HSE run on MgZn2HgSe4 (I-4, #82) finished: density = 5.498 g/cm³, mean distance to the nearest neighbour = 2.509 Å, lattice constant a = 5.898 Å, lattice constant c = 11.66 Å, mean distance from the Se site to its 4 nearest neighbours = 2.547 Å
HSE run on Co2WSi3 (P-4m2, #115), (001)-plane biaxial strain: +1.6% finished: calculated smallest direct gap = 1.061 eV, energy relative to the unstrained cell = 7.960 meV/atom, mean in-plane stress, positive in tension = 6.091 GPa
PBEsol+U run on ZnMn2SnO6 (R3, #146), ferromagnetic finished: largest spin moment on one atom = 4.449 μB
GGA-PBEsol run on TiCo2IrSi5 (P3m1, #156), (0001)-plane biaxial strain: -1% finished: volume = 14 Å³/atom